Computed values

When Sr3P4 (Fdd2) (on the lattice of Sr3As4) is calculated with PBE, the calculated band gap is 1.02 eV.

We ran PBEsol on Mg3SiGe2N6 (C2/m) and found that its calculated band gap is 2.80 eV.